| formula | symmetry | case | theory | work function φ [eV] |
|---|---|---|---|---|
| NNi2Pt(021) surface | Cmcm, no. 63 | non-spin-polarized | DFT-PBEsol | 5.1 |
| YSn2Ge | Cmcm | (131) surface | DFT-r2SCAN | 3.9 |
| Ca2NiSi3(110) surface | Fmmm, no. 69 | non-spin-polarized | DFT-r2SCAN | 3.8 |
| LaCuSb2 | P4/nmm | (112) surface | r2SCAN+rVV10 | 4.2 |